Simulation summary

Calculations on TiSiC<sub>2</sub> in P3m1 with LDA yield a calculated maximum gap around the Fermi energy of 0.985 eV and a calculated ε(lowest unoccupied) − ε(highest occupied) of 0.985 eV.

Calculations on a (100) slab of SrMg<sub>2</sub>PtSi in I4mm (8.8 Å thin film) with PBEsol yield an electronic density of states near the Fermi level (within about 0.2 eV) of 0.533 states/eV per atom.

Calculations on a (0001) slab of MgAg<sub>4</sub>Al<sub>2</sub> in R-3m (20.8 Å thin film) with HSE06 (remark: doubtful: it includes the strain energy of another functional's geometry) yield a specific surface energy of 0.64 J/m².

With PBEsol, we obtain for Sc<sub>4</sub>In<sub>2</sub>Al<sub>2</sub>ON<sub>7</sub> in Cm (dopants on nearby sites) (remark: doubtful) a pair association energy (negative favors association) of 0.392 eV.

Calculations on a neutral C vacancy (next to 2 Ta and 4 Ti) in TaTi3C4 in Cmmm (32-atom cell, from the pure elements) with r2SCAN+D3(BJ)-ATM+SOC (remark: doubtful: it includes the strain energy of another functional's geometry) yield an E<sub>form</sub> of 1.15 eV.

Calculations on GeSbTe<sub>3</sub> in P2<sub>1</sub>/m with SOGGA (remark: doubtful) yield an electronic density of states near the Fermi level (within about 0.2 eV) of 0.559 states/eV per atom.

With EAM (force field), we obtain for Co<sub>3</sub>Pd in I4/mmm a stiffness matrix element C44 of 87.43 GPa and a Hill-averaged Poisson ratio of 0.356.

Calculations on Rh incorporated on the Al sublattice in γ′-Ni<sub>3</sub>Al in Pm-3m (on 1 of 8 sublattice sites) with r²SCAN yield a lattice constant a of 3.536 angstrom, an average distance from the impurity site to the 12 nearest atoms of 2.507 angstrom and a volume change per atom of 0.809 %.

With PBEsol, we obtain for In<sub>5</sub>P<sub>4</sub>Sb in Cm a bulk modulus B<sub>0</sub> of 60 GPa.

With SOGGA, we obtain for Sb incorporated on the Mo sublattice in TaWMoN<sub>3</sub> in P3 (on 1 of 6 sublattice sites) an electronic density of states near the Fermi level (within about 0.4 eV) of 0.541 states/eV per atom.

Calculations on a (11-20) slab of Al<sub>2</sub>PSb in R3m (6.2 Å thin film) with HSE06 yield a specific surface energy of 0.70 J/m².

Calculations on a (100) slab of Fe<sub>3</sub>N<sub>2</sub> in Pnma (11.4 Å thin film) with PBEsol (remark: doubtful) yield a mean distance to the closest neighbouring atom of 1.870 angstrom, a film thickness (nucleus to nucleus) of 11.57 angstrom and a shortest interatomic distance of 1.763 angstrom.